Calculated properties

When cubic CoTiLiSi in F-43m (temperature: 900, bands: hse06, carriers: holes, doping: 19) is calculated with perturbation theory (r2SCAN), the ion-clamped dielectric constant passed to AMSET is 19.3.
We ran perturbation theory (r2SCAN) on orthorhombic copper antimony ditelluride (CuSbTe2) in Pnma (temperature: 600, bands: hse06, carriers: electrons, doping: 19) and found that its ion-clamped dielectric constant passed to AMSET is 20.1.
When CuAu-ordered Ga2AsP in P-4m2 is calculated with perturbation theory (r2SCAN), the ion-clamped dielectric constant passed to AMSET is 10.3.
When orthorhombic NbTaRaSe4 in Pbcm is calculated with perturbation theory (r2SCAN), the ion-clamped dielectric constant passed to AMSET is 12.2.
When hexagonal beryllium polonide (BePo) in P6_3mc (temperature: 300, bands: hse06, carriers: holes, doping: 19) is calculated with perturbation theory (r2SCAN), the ion-clamped dielectric constant passed to AMSET is 8.2.
We ran perturbation theory (r2SCAN) on orthorhombic CdMgSb4 in C222_1 and found that its ion-clamped dielectric constant passed to AMSET is 19.3.
We ran perturbation theory (r2SCAN) on rhombohedral ScTlSe2 in R-3m (temperature: 300, bands: hse06, carriers: electrons, doping: 19) and found that its ion-clamped dielectric constant passed to AMSET is 9.0.
When MgSb2 in I4122 (temperature: 600, bands: hse06, carriers: electrons, doping: 19) is calculated with perturbation theory (r2SCAN), the ion-clamped dielectric constant passed to AMSET is 13.8.
We ran perturbation theory (r2SCAN+U) on wulfenite (lead(II) molybdate) in I4_1/a (temperature: 900, bands: hse06, carriers: electrons, doping: 19) and found that its ion-clamped dielectric constant passed to AMSET is 4.9.
When tetragonal SnAlAuTe4 in I-4 (temperature: 600, bands: hse06, carriers: holes, doping: 19) is calculated with perturbation theory (r2SCAN), the ion-clamped dielectric constant passed to AMSET is 12.0.
We ran perturbation theory (r2SCAN) on orthorhombic Ge3O3N2 in Cmc2_1 (temperature: 300, bands: hse06, carriers: electrons, doping: 19) and found that its ion-clamped dielectric constant passed to AMSET is 3.5.
When monoclinic Se2S in P2/c (temperature: 900, bands: hse06, carriers: electrons, doping: 19) is calculated with perturbation theory (r2SCAN), the ion-clamped dielectric constant passed to AMSET is 6.4.
We ran perturbation theory (r2SCAN) on triclinic CdMg3Sb8 in P1 and found that its ion-clamped dielectric constant passed to AMSET is 9.7.
We ran perturbation theory (r2SCAN) on monoclinic InKSb4 in C2 (temperature: 600, bands: hse06, carriers: electrons, doping: 19) and found that its ion-clamped dielectric constant passed to AMSET is 11.5.
When TlCuO in I-4m2 (temperature: 600, bands: hse06, carriers: electrons, doping: 19) is calculated with perturbation theory (r2SCAN+U), the ion-clamped dielectric constant passed to AMSET is 7.4.
We ran perturbation theory (r2SCAN) on monoclinic Cu3ThLaBaSb4 in Cc (temperature: 300, bands: hse06, carriers: holes, doping: 19) and found that its ion-clamped dielectric constant passed to AMSET is 22.0.
When rhombohedral PdAg2O3 in R32 (temperature: 900, bands: hse06, carriers: electrons, doping: 19) is calculated with perturbation theory (r2SCAN), the ion-clamped dielectric constant passed to AMSET is 12.8.
We ran perturbation theory (r2SCAN) on rhombohedral Ga3SiAs3 in R3 (temperature: 300, bands: hse06, carriers: electrons, doping: 18) and found that its ion-clamped dielectric constant passed to AMSET is 12.0.
When YInTeSe in R3m (temperature: 300, bands: hse06, carriers: electrons, doping: 19) is calculated with perturbation theory (r2SCAN), the ion-clamped dielectric constant passed to AMSET is 9.5.
We ran perturbation theory (r2SCAN) on MgGe3Te4 in R3m (temperature: 600, bands: hse06, carriers: holes, doping: 19) and found that its ion-clamped dielectric constant passed to AMSET is 31.5.
We ran perturbation theory (r2SCAN) on trigonal indium sulphide (In2S3) in P3_112 (temperature: 300, bands: hse06, carriers: electrons, doping: 19) and found that its ion-clamped dielectric constant passed to AMSET is 7.2.
We ran perturbation theory (r2SCAN) on monoclinic Ga4Ge3SiO8N4 in P2 (temperature: 300, bands: hse06, carriers: electrons, doping: 19) and found that its ion-clamped dielectric constant passed to AMSET is 4.4.
When monoclinic ZnCd2MgSb4 in Pc (temperature: 600, bands: hse06, carriers: holes, doping: 19) is calculated with perturbation theory (r2SCAN), the ion-clamped dielectric constant passed to AMSET is 18.6.
When Ag2ZnSiTe4 in Pc (temperature: 600, bands: hse06, carriers: electrons, doping: 19) is calculated with perturbation theory (r2SCAN), the ion-clamped dielectric constant passed to AMSET is 8.8.
When cubic TaAu3Te4 in P-43m (temperature: 900, bands: hse06, carriers: electrons, doping: 19) is calculated with perturbation theory (r2SCAN), the ion-clamped dielectric constant passed to AMSET is 9.6.
We ran perturbation theory (r2SCAN) on orthorhombic AgSe in Pbca (temperature: 300, bands: hse06, carriers: holes, doping: 19) and found that its ion-clamped dielectric constant passed to AMSET is 10.0.